{"compound": "surface reaction SiH3N(CH3)2* → SiH2N(CH3)2* + H* on silicon-terminated TaSi2(10-12) precovered with 3.9 N(CH3)2/nm²", "system": "in-plane cell area 1.53 nm²", "method": "optB88-vdW//rev-vdW-DF2", "remark": "the same calculation in rev-vdW-DF2 missed its lab check on clean surfaces' barriers; the layer rearranges into a higher form than its reference, and a lower one may exist; any barrier to entering the layer is left out; no saddle, as the path falls straight to the products", "top of the proposed energy profile, with the gas-phase reactant as the zero of energy [eV]": -0.31}
{"compound": "Si2Cl6* dissociation into SiCl2SiCl3* and Cl* on the Si-terminated (112) surface of tetragonal MoSi2 with 19.4 preadsorbed Mo atoms per nm²", "system": "in-plane cell area 1.24 nm²", "method": "optB88-vdW//rev-vdW-DF2", "remark": "the same calculation in rev-vdW-DF2 missed its lab check on clean surfaces' barriers; no saddle, as the path falls straight to the products; a reactant or product has no intact minimum; further bonds break past the saddle", "top of the proposed energy profile, with the gas-phase reactant as the zero of energy [eV]": -2.09}
{"compound": "the reaction N2O* → NO* + N* on Mo(110) precovered with 10.7 O per nm²", "system": "1.12 nm² cell", "method": "r2SCAN+rVV10//rev-vdW-DF2", "remark": "the same calculation in rev-vdW-DF2 missed its lab check on clean surfaces' barriers; the layer has a lower arrangement that the search missed; the barrier may be far too high, as the path may not begin at the reactant's lowest pose; the layer rearranges into a higher form than its reference, and a lower one may exist; the barrier may be far too high, as the top wasn't joined to the reactant; no saddle, as the path falls straight to the products", "top of the proposed energy profile, with the gas-phase reactant as the zero of energy [eV]": -1.11}
{"compound": "reaction Sc(MeCp)3* → Sc(MeCp)2* + (MeCp)* on Al/Sc-terminated Al3Sc(111) precovered with 6.9 H per nm²", "system": "in-plane cell area 2.03 nm²", "method": "rev-vdW-DF2", "remark": "this method missed its lab check on clean surfaces' barriers; the barrier may be too high, as the path starts above the reactants' lowest state; the surface itself rearranges; the search may have missed a lower arrangement of the layer; any barrier to entering the layer is left out; no saddle was found on the path", "top of the proposed energy profile, with the gas-phase reactant as the zero of energy [eV]": -0.69}
{"compound": "reaction NiCp(NO)* → Ni(NO)* + (Cp)* on Al-terminated NiAl(100)", "method": "rev-vdW-DF2", "remark": "this method missed its lab check; it probably has a faster way to split; no saddle, and the path may rise further", "top of the proposed energy profile, with the gas-phase reactant as the zero of energy [eV]": -3.54}
{"compound": "dissociation of adsorbed Si3H8 into adsorbed SiH3SiH2SiH2 and H on the I-covered, Si-terminated NbSi2(10-12) surface (5.2 I nm⁻²)", "system": "in-plane cell area 1.53 nm²", "method": "rev-vdW-DF2", "remark": "this method missed its lab check on clean surfaces' barriers; the surface itself rearranges; the layer rearranges into a higher form than its reference, and a lower one may exist; any barrier to entering the layer is left out; no saddle, as the path falls straight to the products", "top of the proposed energy profile, with the gas-phase reactant as the zero of energy [eV]": -0.46}
{"compound": "reaction Ir(C2H4)2(acac)* → Ir(C2H4)2* + acac* on Ir(211) precovered with 4.4 Al per nm²", "system": "1.82 nm² cell, acac: acetylacetonate", "method": "r2SCAN+rVV10//rev-vdW-DF2", "remark": "the same calculation in rev-vdW-DF2 missed its lab check on clean surfaces' barriers; the barrier may be far too high, as the path may not begin at the reactant's lowest pose; no saddle was found on the path", "top of the proposed energy profile, with the gas-phase reactant as the zero of energy [eV]": -3.69}